First-principles data

Task: estimate the HSE result for orthorhombic K₂O (space group #62).
Answer: threshold energy for strong absorption (10 per micrometer) 4.737 eV, reflectivity R(λ = 589 nm) 7.488 %, 589 nm refractive index 1.754, extinction coefficient κ (λ = 589 nm) 0.000, 193 nm refractive index 2.288 and extinction coefficient κ (λ = 193 nm) 0.983

Task: estimate the GGA-PBEsol result for tetragonal Li₂BaSiO₄ (space group #121) (+2% (100) biaxial strain, out-of-plane dimension fixed).
Answer: threshold energy for strong absorption (10 per micrometer) 5.798 eV, reflectivity R(λ = 589 nm) 8.939 %, 589 nm refractive index 1.853, extinction coefficient κ (λ = 589 nm) 0.000, 193 nm refractive index 2.448 and extinction coefficient κ (λ = 193 nm) 0.328

In the lab, Bi4Ti3O12 (phase not stated) at ambient pressure shows a refractive index of 2.59 (single crystal).
Q: What does r2SCAN0 give for tetragonal Bi₄Ti₃O₁₂ (external pressure of 2.5 GPa) (remark: doubtful: the result may have an error that comes from the set-up or the analysis)?
A: The threshold energy for strong absorption (10 per micrometer) is 5.672 eV, the reflectivity R(λ = 589 nm) is 16.69 %, the 589 nm refractive index is 2.381, the 193 nm refractive index is 3.514 and the extinction coefficient κ (λ = 193 nm) is 1.081.

Measurements on unstrained MnSe (Fm-3m) find a refractive index of 2.83 (long-wavelength limit, n infinity).
Task: estimate the r2SCAN+rVV10 result for trigonal MnSe (space group #164) ((0001) in-plane biaxial strain of -1%).
Answer: threshold energy for strong absorption (10 per micrometer) 2.469 eV, reflectivity R(λ = 589 nm) 26.23 %, 589 nm refractive index 3.088, extinction coefficient κ (λ = 589 nm) 0.178, 193 nm refractive index 2.395 and extinction coefficient κ (λ = 193 nm) 1.537

Task: estimate the r²SCAN result for orthorhombic MgInH₅ (space group #71).
Answer: threshold energy for strong absorption (10 per micrometer) 3.653 eV, reflectivity R(λ = 589 nm) 14.16 %, 589 nm refractive index 2.207, extinction coefficient κ (λ = 589 nm) 0.000, 193 nm refractive index 2.043 and extinction coefficient κ (λ = 193 nm) 1.582

Task: estimate the HSE result for KScC2O6 (space group R-3).
Answer: threshold energy for strong absorption (10 per micrometer) 6.683 eV, reflectivity R(λ = 589 nm) 5.923 %, 589 nm refractive index 1.643, extinction coefficient κ (λ = 589 nm) 0.000, 193 nm refractive index 2.037 and extinction coefficient κ (λ = 193 nm) 0.059

Task: estimate the TASK result for monoclinic CsK₂TlCl₄ (space group #10) ((010) in-plane biaxial strain of +1.5%).
Answer: threshold energy for strong absorption (10 per micrometer) 6.458 eV, reflectivity R(λ = 589 nm) 4.774 %, 589 nm refractive index 1.559, extinction coefficient κ (λ = 589 nm) 0.000, 193 nm refractive index 2.048 and extinction coefficient κ (λ = 193 nm) 0.115

Task: estimate the HSE result for rhombohedral NaCdF₃ (space group #161) ([112̄0] axis strained uniaxially by +2%).
Answer: threshold energy for strong absorption (10 per micrometer) 6.920 eV, reflectivity R(λ = 589 nm) 2.497 %, 589 nm refractive index 1.375, extinction coefficient κ (λ = 589 nm) 0.000, 193 nm refractive index 1.580 and extinction coefficient κ (λ = 193 nm) 0.035

Task: estimate the r²SCAN result for HfSi3C4 (space group Amm2) (Imm2 order with 42% unlike pairs).
Answer: threshold energy for strong absorption (10 per micrometer) 2.995 eV, reflectivity R(λ = 589 nm) 28.66 %, 589 nm refractive index 3.304, extinction coefficient κ (λ = 589 nm) 0.026, 193 nm refractive index 2.774 and extinction coefficient κ (λ = 193 nm) 2.020

Q: What does HSE give for cubic TlYbF₃ (space group #221) (in the unit cell of CsYbF₃)?
A: The threshold energy for strong absorption (10 per micrometer) is 5.868 eV, the reflectivity R(λ = 589 nm) is 6.616 %, the 589 nm refractive index is 1.692, the extinction coefficient κ (λ = 589 nm) is 0.000, the 193 nm refractive index is 2.226 and the extinction coefficient κ (λ = 193 nm) is 0.336.

Task: estimate the PBE0 result for tetragonal Ba₃ZnAs₂O (space group #123) (external pressure of 2 GPa).
Answer: threshold energy for strong absorption (10 per micrometer) 2.667 eV, reflectivity R(λ = 589 nm) 19.27 %, 589 nm refractive index 2.557, extinction coefficient κ (λ = 589 nm) 0.132, 193 nm refractive index 2.041 and extinction coefficient κ (λ = 193 nm) 1.669

Q: What does HSE give for CaSnO3 (space group P4/mbm) (on the lattice of CaZrO3)?
A: The threshold energy for strong absorption (10 per micrometer) is 4.925 eV, the reflectivity R(λ = 589 nm) is 9.526 %, the 589 nm refractive index is 1.893, the extinction coefficient κ (λ = 589 nm) is 0.000, the 193 nm refractive index is 2.137 and the extinction coefficient κ (λ = 193 nm) is 0.337.

Task: estimate the r²SCAN result for orthorhombic Cu₂ZnSiS₄ ([001] axis strained uniaxially by +1.5%).
Answer: threshold energy for strong absorption (10 per micrometer) 3.168 eV, reflectivity R(λ = 589 nm) 23.59 %, 589 nm refractive index 2.888, extinction coefficient κ (λ = 589 nm) 0.050, 193 nm refractive index 2.581 and extinction coefficient κ (λ = 193 nm) 1.591

In experiments on unstrained WO3 (P21/c), the refractive index is 2.5 (single crystal, 298 K, mean of principal indices, modified Chaulnes method).
Q: What does TPSSh give for tetragonal WO3 (space group P4/ncc) (+0.75% uniaxial strain along [001])?
A: The threshold energy for strong absorption (10 per micrometer) is 2.663 eV, the 589 nm refractive index is 2.836, the 193 nm refractive index is 1.440 and the extinction coefficient κ (λ = 193 nm) is 1.722.

Q: What does B3PW91 give for Mg3S2Se (space group P63mc) (at 2 GPa)?
A: The threshold energy for strong absorption (10 per micrometer) is 5.824 eV, the reflectivity R(λ = 589 nm) is 11.54 %, the 589 nm refractive index is 2.029, the extinction coefficient κ (λ = 589 nm) is 0.000, the 193 nm refractive index is 3.165 and the extinction coefficient κ (λ = 193 nm) is 0.789.

Q: What does r²SCAN give for tetragonal AgAlGeS₄ (space group #82) ([001] axis strained uniaxially by -2%)?
A: The threshold energy for strong absorption (10 per micrometer) is 3.307 eV, the reflectivity R(λ = 589 nm) is 19.14 %, the 589 nm refractive index is 2.555, the extinction coefficient κ (λ = 589 nm) is 0.000, the 193 nm refractive index is 2.247 and the extinction coefficient κ (λ = 193 nm) is 1.515.